Calculated properties

r2SCAN+rVV10 gives a regular Si-O bond adjacent to the HfO2/Si(001) interface (0.4 Å into the Si from interface 1, the upper (001) face of Si against HfO2, total charge 0, reaction: among the atoms of Si-O + HF, a step that breaks Si-O, Hf-O, O-Hf, O-H, Hf-F, Hf-O, O-Hf, Hf-O and Hf-F and forms Si-F, O-H, O-Hf, O-Hf, Hf-O, Hf-O and O-Hf) (remark: one path at one site in one model; may include a change elsewhere in the stack; not checked against measurements) an energy of the reaction-path starting point relative to the neutral site and HF at infinite separation of -1.05 eV and a ΔEFS vs. neutral site + HF(g) of 1.21 eV.
DFT-HSE06 predicts that substitutional Ga on the Si site near the interface of Si3N4 on the polar faces of Al0.25Ga0.75N (4.0 Å into the amorphous Si3N4 from interface 1, the metal face, (0001), of Al0.25Ga0.75N against Si3N4, at a site bonded to 4 N) (remark: one site in one model) has a net magnetic moment (spin only) in charge state -1 of 0.00 μB, a shortest bond length of the Ga atom, to N, charge state -1 of 1.831 Å and an IAO-based partial atomic charge on Ga at total charge -1 of 0.88 e.
DFT-r2SCAN predicts that Sn at the coincidence interface of Ir(111) with Si-terminated 3C-SiC(111) (substituting on the most compressed Ir site, one solute atom per 0.77 nm², matched at 4:3 surface cells, rotated by 30°, SiC strained by 1.9% and 1.9%) (remark: not checked against measurements; an idealized interface, with no sites tried inside the SiC) has a dopant or impurity segregation energy, bulk Ir substitutional site as zero (negative if trapped) of -0.08 eV.
ωB97M-V/SMD//B3LYP-D4 predicts that the second transition state in the aqueous cleavage of the Ge-Si bond of Ge(OH)2-Si on an edge of a ten-atom cage cut from silicon and capped with H, as on a (100) face, with Si elsewhere (a cluster model of SiGe) by HF2⁻ (3 further explicit waters, etchant at 1 mol/L, associative path; at this point: Ge-Si breaks) has a Wiberg bond index of the Ge–Si bond to the leaving group of 0.06, a net atomic charge of the germanium centre from intrinsic atomic orbitals of 1.36 e and a partial charge on the leaving silicon from intrinsic atomic orbital analysis of -0.43 e.
PBEsol ΔSCF on r2SCAN+rVV10 geometries gives a C atom (bonded to 3 H and N; one of 2 alike) of intact adsorbed HNMe2 on amorphous SiO2 with 4.1 F atoms/nm² (coverage 0.69 per nm²) (remark: its lab check passed, but had no case like this; one small patch, and a learned potential made the glass; the surface is metastable, as it has a lower form) a C 1s core-level binding energy (CLBE, from the surface's pre-adsorption vacuum level, aligned to one measured peak) of 292.28 eV.
harmonic transition-state theory on optB88-vdW//rev-vdW-DF2 gives the reaction Co(iPr-dad)2* → Co(iPr-dad)* + iPr-dad* on Co/Si-terminated CoSi(100) precovered with 2.6 CH3 per nm² (1.56 nm² cell, iPr-dad: 1,4-diisopropyl-1,4-diazabutadiene) (remark: the same calculation in rev-vdW-DF2 missed its lab check on clean surfaces' barriers; the program warned about an electronic state; no saddle, and the path may rise further; may be too fast, as any rise to the separated fragments isn't counted) a 200 °C forward rate constant, log10(k/s⁻¹) of -5.5, a 300 °C forward rate constant, log10(k/s⁻¹) of -2.5 and a 400 °C forward rate constant, log10(k/s⁻¹) of -0.4.
r2SCAN+rVV10 gives Fe_n (n = 6) on bare rutile-phase TiO2(110) (lowest heaped or upright form) (remark: depends on the slab's thickness) a shortest intracluster Fe–Fe distance of 2.31 Å, a nearest-neighbour distance to surface O of 1.98 Å, a Bader net charge on the supported cluster (positive = electron-deficient) of 2.25 e, a Hirshfeld net spin population N↑ − N↓ of the cluster of 18.2 μB and an adhesion energy from a single-point free-cluster reference at the supported geometry (positive if bound) of 7.88 eV.
ωB97X-D3(BJ) predicts that the transition state of the gas-phase reaction Ru(EtCp)(dmpd) + Si(NH2)4 → Ru(EtCp)(NH2) + Si(NH2)3(CH(C(CH2)(CH3))2) (singlet path, step 1 of 2; second reactant: a molecular model of an amino group; surface modeled: silicon nitride; dmpd: 2,4-dimethylpentadienyl) (remark: another of the model's groups binds in the highest saddle, which may lie too low) has an interatomic distance R(Ru-C) for the bond cleaved during the reaction of 2.42 Å, a Mayer bond index of the Ru-C bond that the reaction cleaves of 0.37, an interatomic distance R(Si-N) for the bond cleaved during the reaction of 1.76 Å, a Mayer bond index of the Si-N bond that the reaction cleaves of 1.02, a distance between the Ru and N atoms that become bonded in the reaction of 2.17 Å and a Mayer bond order (MBO) of the Ru–N bond created during the reaction of 0.43.